Computed values

r²SCAN + SOC gives L12 Ir₃Ta (space group Pm3̄m, cubic) (at the r2SCAN equilibrium geometry) a mean Fermi velocity of 7.50 ×10⁵ m/s.
DFT-r2SCAN gives NiHfP (space group Pnma, orthorhombic) (after r2SCAN structural relaxation, unit cell with b < a < c) a mean Fermi velocity of 3.15 ×10⁵ m/s.
DFT-HSE06 predicts that PbBa (space group Cmcm, orthorhombic) (r²SCAN meta-GGA geometry, axes labelled b, a, c from longest to shortest) has a mean Fermi velocity of 6.43 ×10⁵ m/s.
DFT-r2SCAN predicts that PbPdLa (space group P6̄2m, hexagonal) (at the r2SCAN equilibrium geometry) has a mean Fermi velocity of 3.96 ×10⁵ m/s.
LAK predicts that skutterudite Ru₄BaSb₁₂ (at the r2SCAN equilibrium geometry) has a mean Fermi velocity of 3.24 ×10⁵ m/s.
DFT-HSE06 gives RhSn (space group P213) (r2SCAN structure) a mean Fermi velocity of 3.96 ×10⁵ m/s.
r²SCAN + SOC gives Ga₆PdLa (space group P4/mmm, tetragonal) (at the r2SCAN equilibrium geometry) a mean Fermi velocity of 7.92 ×10⁵ m/s.
LAK predicts that Al₂Li₃ (space group R3̄m, rhombohedral) (at the r2SCAN equilibrium geometry) has a mean Fermi velocity of 10.1 ×10⁵ m/s.
DFT-PBEsol predicts that InPt₄La (space group F4̄3m, cubic) (at the r2SCAN equilibrium geometry) has a mean Fermi velocity of 3.94 ×10⁵ m/s.
r²SCAN + SOC gives Zr5Pb3Te (space group P63/mcm) (r2SCAN structure) a mean Fermi velocity of 3.49 ×10⁵ m/s.
DFT-r2SCAN predicts that Al₂Zr₃ (space group P4₂/mnm, tetragonal) (at the r2SCAN equilibrium geometry) has a mean Fermi velocity of 2.48 ×10⁵ m/s.
r²SCAN + SOC gives LaOs4B4 (space group P42/n) (r2SCAN structure) a mean Fermi velocity of 1.78 ×10⁵ m/s.
LAK predicts that AlB2-type LuB₂ (space group P6/mmm, hexagonal) (at the r2SCAN equilibrium geometry) has a mean Fermi velocity of 7.77 ×10⁵ m/s.
DFT-HSE06 gives ZrCuSi (space group Pnma) (r2SCAN structure, axes b < a < c) a mean Fermi velocity of 4.82 ×10⁵ m/s.
DFT-HSE06 gives Ag₂Ca (space group Imma, orthorhombic) (r²SCAN geometry, a < b < c setting) a mean Fermi velocity of 9.87 ×10⁵ m/s.
LAK gives PbZnCa (space group P6₃/mmc, hexagonal) (at the r2SCAN equilibrium geometry) a mean Fermi velocity of 6.51 ×10⁵ m/s.